DFT results

compound  space group  case  functional  remark  result
Sb2OTe2  C2/m  holes  r²SCAN with spin–orbit coupling  The undoped crystal's own electrons and holes change the coefficient by 10 μV/K or more up to 10¹⁹ per cm³ at 300 K, up to 10²⁰ at 600 K and up to 10²⁰ at 900 K, and the second set's often at heavier doping and lower temperature too. Those values, of which some even have their sign reversed, hang on the gap, and on giving electrons and holes the same relaxation time. r2SCAN usually makes a gap too narrow. HSE06 gives these bands a gap of 0.35 eV  S (600 K, doping 1e+18 cm⁻³) -96 uV/K; S (600 K, doping 1e+19 cm⁻³) -52 uV/K; S (600 K, doping 1e+20 cm⁻³) 189 uV/K; S (600 K, doping 1e+21 cm⁻³) 80 uV/K
Mg3[BPO4(OH)3]2·6H2O  P-1  holes  HSE06 with spin–orbit coupling  The holes are so heavy that they may hop rather than move in bands, which the calculation assumes  S (300 K, doping 1e+18 cm⁻³) 747 uV/K; S (300 K, doping 1e+19 cm⁻³) 548 uV/K; S (300 K, doping 1e+20 cm⁻³) 351 uV/K; S (300 K, doping 1e+21 cm⁻³) 158 uV/K
Zn2GaAsO6  C2/c  electrons  HSE06 with spin–orbit coupling  -  S (900 K, doping 1e+18 cm⁻³) -475 uV/K; S (900 K, doping 1e+19 cm⁻³) -280 uV/K; S (900 K, doping 1e+20 cm⁻³) -112 uV/K
cubic Cs1 N2 Nb1  Fd-3m  electron transport  HSE06 with spin–orbit coupling  -  S (600 K, doping 1e+18 cm⁻³) -540 uV/K; S (600 K, doping 1e+19 cm⁻³) -344 uV/K; S (600 K, doping 1e+20 cm⁻³) -166 uV/K; S (600 K, doping 1e+21 cm⁻³) -75 uV/K
monoclinic Cr1 F2  P21/c  at 300 K  r²SCAN+U  -  wavenumber below which vibrational modes carry 50% of the heat current 83 cm-1; wavenumber below which vibrational modes carry 90% of the heat current 322 cm-1
tetragonal Co4 Fe3  I4/mmm  -  PBEsol  -  spin-resolved plasma frequency (majority channel) 5.5 eV; density of states at the Fermi energy in the majority spin channel 0.15 per eV per atom; majority-spin electron–phonon coupling constant λ 0.074; transport EPC parameter in the majority spin channel 0.07; spin-resolved plasma frequency (minority channel) 2.1 eV; minority-spin density of states at the Fermi level 0.42 per eV per atom
SnGeO4  Cmmm  electrons  HSE06 with spin–orbit coupling  -  S (600 K, doping 1e+18 cm⁻³) -400 uV/K; S (600 K, doping 1e+19 cm⁻³) -210 uV/K; S (600 K, doping 1e+20 cm⁻³) -68 uV/K
orthorhombic Ga1 Pd1 Sc1  Pnma  -  r²SCAN  -  resistivity ρ at 300 K 39 micro-ohm cm